Simulation summary

At the DFT (r2SCAN) level, Hf1 Mo1 Ti1 Zn1 (space group P4mm, tetragonal) shows an interband contribution to ε2 at 0.5 eV of 84, an interband contribution to ε2 at 0.75 eV of 34, an interband contribution to ε2 at 1 eV of 21, an interband contribution to ε2 at 1.25 eV of 21, an interband contribution to ε2 at 1.5 eV of 21 and an interband contribution to ε2 at 2 eV of 16.
At the DFT (r2SCAN) level, Mg1 Pd1 Pt1 (space group Pnma, orthorhombic) shows an interband contribution to ε2 at 0.5 eV of 64, an interband contribution to ε2 at 0.75 eV of 44, an interband contribution to ε2 at 1 eV of 33, an interband contribution to ε2 at 1.25 eV of 29, an interband contribution to ε2 at 1.5 eV of 25 and an interband contribution to ε2 at 2 eV of 20.
According to DFT (r2SCAN), Al2 La3 (space group Immm, orthorhombic) has an interband contribution to ε2 at 0.5 eV of 53, an interband contribution to ε2 at 0.75 eV of 42, an interband contribution to ε2 at 1 eV of 37, an interband contribution to ε2 at 1.25 eV of 36, an interband contribution to ε2 at 1.5 eV of 29 and an interband contribution to ε2 at 2 eV of 24.
According to DFT (r2SCAN), Au1 C1 Ta1 Ti2 (space group P4/mmm, tetragonal) has an interband contribution to ε2 at 0.5 eV of 19, an interband contribution to ε2 at 0.75 eV of 22, an interband contribution to ε2 at 1 eV of 23, an interband contribution to ε2 at 1.25 eV of 26, an interband contribution to ε2 at 1.5 eV of 22 and an interband contribution to ε2 at 2 eV of 23.
According to r2SCAN+rVV10, Bi2 Sb1 Te1 (space group R3̄m, rhombohedral) has an interband contribution to ε2 at 0.5 eV of 107, an interband contribution to ε2 at 0.75 eV of 19, an interband contribution to ε2 at 1 eV of 43, an interband contribution to ε2 at 1.25 eV of 49, an interband contribution to ε2 at 1.5 eV of 33 and an interband contribution to ε2 at 2 eV of 13.
According to DFT (r2SCAN), In2 Mg3 Ni4 (space group P3̄m1, trigonal) has an interband contribution to ε2 at 3 eV of 16 and an interband contribution to ε2 at 5 eV of 7.3.
At the DFT (r2SCAN) level, Ag1 Mg1 Zn2 (space group P4mm, tetragonal) shows an interband contribution to ε2 at 3 eV of 7.8 and an interband contribution to ε2 at 5 eV of 1.6.
At the DFT (r2SCAN) level, Pd2 Sc1 (space group Pnma, orthorhombic) shows an interband contribution to ε2 at 0.5 eV of 46, an interband contribution to ε2 at 0.75 eV of 35, an interband contribution to ε2 at 1 eV of 21, an interband contribution to ε2 at 1.25 eV of 25, an interband contribution to ε2 at 1.5 eV of 23 and an interband contribution to ε2 at 2 eV of 17.
At the DFT (r2SCAN) level, Ni2 Rh2 Si4 Y3 (space group Immm, orthorhombic) shows an interband contribution to ε2 at 0.5 eV of 67, an interband contribution to ε2 at 0.75 eV of 56, an interband contribution to ε2 at 1 eV of 33, an interband contribution to ε2 at 1.25 eV of 21, an interband contribution to ε2 at 1.5 eV of 20 and an interband contribution to ε2 at 2 eV of 13.
At the r2SCAN+rVV10 level, Sb1 Sr1 Y1 (space group I4/mmm, tetragonal) shows an interband contribution to ε2 at 0.5 eV of 11, an interband contribution to ε2 at 0.75 eV of 9.0, an interband contribution to ε2 at 1 eV of 8.0, an interband contribution to ε2 at 1.25 eV of 6.7, an interband contribution to ε2 at 1.5 eV of 5.1 and an interband contribution to ε2 at 2 eV of 3.5.
At the DFT (r2SCAN) level, Au1 Pd2 Zn9 (space group P4/mmm, tetragonal) shows an interband contribution to ε2 at 0.5 eV of 59, an interband contribution to ε2 at 0.75 eV of 24, an interband contribution to ε2 at 1 eV of 9.5, an interband contribution to ε2 at 1.25 eV of 6.0, an interband contribution to ε2 at 1.5 eV of 11 and an interband contribution to ε2 at 2 eV of 13.
At the DFT (r2SCAN) level, Cu3 Te2 (space group P4mm, tetragonal) shows an interband contribution to ε2 at 3 eV of 12 and an interband contribution to ε2 at 5 eV of 9.7.
At the DFT (r2SCAN) level, As1 In2 Pt3 (space group Cmcm, orthorhombic) shows an interband contribution to ε2 at 0.5 eV of 103, an interband contribution to ε2 at 0.75 eV of 51, an interband contribution to ε2 at 1 eV of 29, an interband contribution to ε2 at 1.25 eV of 30, an interband contribution to ε2 at 1.5 eV of 19 and an interband contribution to ε2 at 2 eV of 13.
At the DFT (r2SCAN) level, Al2 Ca3 Ge4 (space group C2/m, monoclinic) shows an interband contribution to ε2 at 0.5 eV of 2.4, an interband contribution to ε2 at 0.75 eV of 3.9, an interband contribution to ε2 at 1 eV of 7.1, an interband contribution to ε2 at 1.25 eV of 8.1, an interband contribution to ε2 at 1.5 eV of 20 and an interband contribution to ε2 at 2 eV of 25.
At the DFT (r2SCAN) level, Zr3Ag2Zn4 (space group P-3m1) shows an interband contribution to ε2 at 0.5 eV of 59, an interband contribution to ε2 at 0.75 eV of 46, an interband contribution to ε2 at 1 eV of 36, an interband contribution to ε2 at 1.25 eV of 35, an interband contribution to ε2 at 1.5 eV of 27 and an interband contribution to ε2 at 2 eV of 20.
At the DFT (r2SCAN) level, Mg2 Rh3 Zn1 (space group Cmmm, orthorhombic) shows an interband contribution to ε2 at 3 eV of 10 and an interband contribution to ε2 at 5 eV of 5.2.
At the DFT (r2SCAN) level, Au13 Zn3 (space group P4mm, tetragonal) shows an interband contribution to ε2 at 0.5 eV of 121, an interband contribution to ε2 at 0.75 eV of 90, an interband contribution to ε2 at 1 eV of 35, an interband contribution to ε2 at 1.25 eV of 17, an interband contribution to ε2 at 1.5 eV of 8.7 and an interband contribution to ε2 at 2 eV of 3.8.
At the DFT (r2SCAN) level, Fe2Ge (space group P-62m) shows an interband contribution to ε2 at 0.5 eV of 47, an interband contribution to ε2 at 0.75 eV of 49, an interband contribution to ε2 at 1 eV of 49, an interband contribution to ε2 at 1.25 eV of 42, an interband contribution to ε2 at 1.5 eV of 37 and an interband contribution to ε2 at 2 eV of 23.
At the DFT (r2SCAN) level, Cr2MnFeN (space group P4/mmm) shows an interband contribution to ε2 at 0.5 eV of 26, an interband contribution to ε2 at 0.75 eV of 15, an interband contribution to ε2 at 1 eV of 15, an interband contribution to ε2 at 1.25 eV of 20, an interband contribution to ε2 at 1.5 eV of 23 and an interband contribution to ε2 at 2 eV of 21.
According to DFT (r2SCAN), B24 La1 Y3 (space group Cmmm, orthorhombic) has an interband contribution to ε2 at 0.5 eV of 27, an interband contribution to ε2 at 0.75 eV of 6.4, an interband contribution to ε2 at 1 eV of 2.8, an interband contribution to ε2 at 1.25 eV of 1.5, an interband contribution to ε2 at 1.5 eV of 1.0 and an interband contribution to ε2 at 2 eV of 0.98.
At the DFT (r2SCAN) level, La3Ir2 (space group P-3m1) shows an interband contribution to ε2 at 0.5 eV of 49, an interband contribution to ε2 at 0.75 eV of 38, an interband contribution to ε2 at 1 eV of 30, an interband contribution to ε2 at 1.25 eV of 14, an interband contribution to ε2 at 1.5 eV of 9.5 and an interband contribution to ε2 at 2 eV of 13.
At the DFT (r2SCAN) level, In1 Mg1 Y1 (space group P6₃/mmc, hexagonal) shows an interband contribution to ε2 at 3 eV of 15 and an interband contribution to ε2 at 5 eV of 6.1.
At the DFT (r2SCAN) level, ScRh2Si (space group Cmcm) shows an interband contribution to ε2 at 0.5 eV of 39, an interband contribution to ε2 at 0.75 eV of 33, an interband contribution to ε2 at 1 eV of 18, an interband contribution to ε2 at 1.25 eV of 15, an interband contribution to ε2 at 1.5 eV of 14 and an interband contribution to ε2 at 2 eV of 21.
According to DFT (r2SCAN), Cu1 Pd2 Sc4 Zn1 (space group R3̄m, rhombohedral) has an interband contribution to ε2 at 0.5 eV of 90, an interband contribution to ε2 at 0.75 eV of 22, an interband contribution to ε2 at 1 eV of 10, an interband contribution to ε2 at 1.25 eV of 5.8, an interband contribution to ε2 at 1.5 eV of 6.3 and an interband contribution to ε2 at 2 eV of 5.6.